Simulation summary

| crystal | case | functional | remark | result |
|---|---|---|---|---|
| pristine Mo(110) | C atom (in C2H5; bonded to 3 H and C, and to Mo of the surface) of reacted GaEt3 (split into C4H10Ga (on Mo) and C2H5 (on Mo)), 0.89 nm⁻² coverage | r²SCAN+rVV10 | other products may be lower | C-H bond length (min) 1.09 Å; distance from C to its farthest bonded H neighbor 1.15 Å; internuclear distance of the carbon-carbon bond 1.52 Å; adsorbate–surface C–Mo bond length 2.53 Å; height h above the top non-H atom of the adsorbate-free slab 2.6 Å |
| (101)-oriented α-cristobalite SiO₂ with a single-silanol surface concentration of 4.9 × 10¹⁴ cm⁻² | C atom (in C4H13N2Zr; bonded to 3 H and N; C-N 1.45 Å; one of 3 alike) of the adsorbed product of the step O-Zr(NMe2)3* → O-ZrH(NMe2)2* + MeN=CH2 (earlier: Zr(NMe2)4 binds at O-H and loses NMe2 as HNMe2), 0.61 nm⁻² coverage | r²SCAN+rVV10 | the product may have lower forms | C-H bond length (min) 1.09 Å; distance from C to its farthest bonded H neighbor 1.10 Å; height h above the top non-H atom of the adsorbate-free slab 4.0 Å |
| Ru(0001)-(2×2) with 0.25 ML of O in hcp sites | C atom (bonded to 3 H and N; one of 6 alike) of intact adsorbed SiH(NMe2)3, 0.99 nm⁻² coverage | r²SCAN+rVV10 | at best metastable, as a reacted form is lower | C-H bond length (min) 1.09 Å; distance from C to its farthest bonded H neighbor 1.10 Å; interatomic distance between bonded C and N atoms 1.46 Å; height h above the top non-H atom of the adsorbate-free slab 3.0 Å |
| TiN(111) covered by 2/3 ML O + 1/3 ML OH, both on the N sites that continue the bulk lattice | C atom (in C6H20N3Sn, which has no bond to the surface; bonded to 3 H and N; one of 6 alike) of reacted Sn(NMe2)4 (split into C6H20N3Sn (with H2 from the slab, with no bond to the surface) and C2H7N (with H from the slab, with no bond to the surface)), 1.08 nm⁻² coverage | r²SCAN+rVV10 | an idealized termination; other products may be lower | C-H bond length (min) 1.09 Å; distance from C to its farthest bonded H neighbor 1.10 Å; interatomic distance between bonded C and N atoms 1.47 Å; height h above the top non-H atom of the adsorbate-free slab 2.7 Å |
| bare RuAl(110) | C atom (bonded to 3 H and C; one of 2 alike) of intact adsorbed AlMe2(OiPr), coverage 1.00 per nm² | r²SCAN+rVV10 | at best metastable, as a reacted form is lower | C-H bond length (min) 1.09 Å; distance from C to its farthest bonded H neighbor 1.12 Å; internuclear distance of the carbon-carbon bond 1.51 Å; height h above the top non-H atom of the adsorbate-free slab 3.0 Å |
| hydroxylated m-HfO₂(1̄11) slab with 2.3 singly coordinated and 2.3 bridge-bonded OH groups per nm² of surface | C atom (bonded to 2 H, C and Si) of intact adsorbed Si(nPr)(OMe)3, 0.76 nm⁻² coverage | r²SCAN+rVV10 | - | C-H bond length (min) 1.09 Å; distance from C to its farthest bonded H neighbor 1.10 Å; internuclear distance of the carbon-carbon bond 1.53 Å; interatomic distance between bonded C and Si atoms 1.89 Å; height h above the top non-H atom of the adsorbate-free slab 1.8 Å |